W2AlN(10-10) surface (P63/mmc), 4.9 Å film by PET-MAD-S 1.6 (machine-learned potential) → surface formation energy 2.2 J m-2
NiPt(10-10) surface (R-3m), 6.2 Å film by PET-OMat-S (machine-learned potential) → surface formation energy 2.1 J m-2
LaNi2Ge2 (I4/mmm), (100) surface, 8.3 Å film by PW91 (remark: doubtful: it includes the strain energy of another functional's geometry) → surface formation energy 1.3 J m-2
Ta6C2N(11-20) surface (P312), 5.4 Å film by DFT-r2SCAN → surface formation energy 3.6 J m-2
AgNiSn2(10-10) surface (P-3m1), 14.3 Å film by WC (remark: doubtful: it includes the strain energy of another functional's geometry) → surface formation energy 1.0 J m-2
Mo2P2O(0001) surface (R-3m), 18.6 Å film by DFT-r2SCAN (remark: doubtful: it includes the strain energy of another functional's geometry) → surface formation energy 0.7 J m-2
GeSiO4(100) surface (C2), 4.2 Å film by RPBE (remark: doubtful: it includes the strain energy of another functional's geometry) → surface formation energy 0.4 J m-2
LaTeF (P4/nmm), (100) surface, 10.6 Å film by DFT-PBEsol → surface formation energy 0.6 J m-2
delta1-MoN(11-20) surface, 7.2 Å film by DFT-r2SCAN (remark: doubtful: it includes the strain energy of another functional's geometry) → surface formation energy 2.1 J m-2
rutile HfO2 (P42/mnm), (001) surface, 19.4 Å film by SevenNet-0 (machine-learned potential) → surface formation energy 1.8 J m-2
Ti(11-20) surface (P6/mmm), 9.1 Å film by EAM (force field) → surface formation energy 1.2 J m-2 [measured: Ti (P63/mmc): mean surface energy = 1.7 J/m²]
ZrPtSi(001) surface (Pnma), 15.1 Å film by PET-OMAD-S (machine-learned potential) → surface formation energy 2.4 J m-2
hexagonal CdTe(10-10) surface, 12.1 Å film by SevenNet-0 (machine-learned potential) → surface formation energy 0.2 J m-2
PtNi2 (I4/mmm), (100) surface, 6.6 Å film by PET-OMat-S (machine-learned potential) (remark: doubtful: the cell's symmetry or starting geometry may have kept it from a lower structure) → surface formation energy 2.2 J m-2
BeZn2S2Te(010) surface (Imm2), 7.8 Å film by PET-OMat-S (machine-learned potential) → surface formation energy 0.4 J m-2
PtZnGa2Al2 (R3m), (010) surface, 6.3 Å film by DFT-PBEsol → surface formation energy 1.2 J m-2
ScNbC2(11-20) surface (R-3m), 8.0 Å film by rev-vdW-DF2 (remark: doubtful: it includes the strain energy of another functional's geometry) → surface formation energy 3.3 J m-2
Sn2Sb2Se5 (Cm), (010) surface, 5.9 Å film by DFT-r2SCAN (remark: doubtful: it includes the strain energy of another functional's geometry) → surface formation energy 0.1 J m-2
L10 NiFe(101) surface (P4/mmm), 8.1 Å film by DFT-PBE (remark: doubtful: it includes the strain energy of another functional's geometry) → surface formation energy 2.4 J m-2
AlB2N3(100) surface (I-4m2), 6.8 Å film by PET-OMAD-S+D3(BJ) (machine-learned potential) → surface formation energy 2.6 J m-2
K2PtS2 (Immm), (010) surface, 13.7 Å film by LAK (remark: doubtful: it includes the strain energy of another functional's geometry) → surface formation energy 0.6 J m-2
InGaAlAs3 (Cm), (010) surface, 8.2 Å film by PET-OMat-S (machine-learned potential) → surface formation energy 0.5 J m-2
AuCoAs2 (P-3m1), (10-10) surface, 13.3 Å film by DFT (LDA) (remark: doubtful: it includes the strain energy of another functional's geometry) → surface formation energy 0.8 J m-2
CrB-type WB(001) surface, 10.9 Å film by PET-MAD-S 1.6 (machine-learned potential) → surface formation energy 3.5 J m-2
Mn2CoPd(110) surface (P4/mmm), 8.3 Å film by vdW-DF2 (remark: doubtful: it includes the strain energy of another functional's geometry) → surface formation energy 1.6 J m-2
MgCdSSe (P3m1), (11-20) surface, 4.2 Å film by MACE-MPA-0+D3(BJ) (machine-learned potential) → surface formation energy 0.5 J m-2
SnSeS(110) surface (Imma), 10.8 Å film by DFT-PBE → surface formation energy 0.2 J m-2
rhombohedral perovskite LaAlO3(11-20) surface, 5.4 Å film by DFT-PBE → surface formation energy 1.0 J m-2
GaAlNAs(11-20) surface (P3m1), 5.3 Å film by MACE-MPA-0 (machine-learned potential) → surface formation energy 0.4 J m-2
β-La(001) surface, 7.7 Å film by PET-OMat-S (machine-learned potential) → surface formation energy 0.6 J m-2
Ta2TiC3(001) surface (Immm), 9.4 Å film by BLYP (remark: doubtful: it includes the strain energy of another functional's geometry) → surface formation energy 3.0 J m-2
Sc4AlN5 (C2/m), (100) surface, 13.6 Å film by PET-OMAD-S (machine-learned potential) → surface formation energy 3.4 J m-2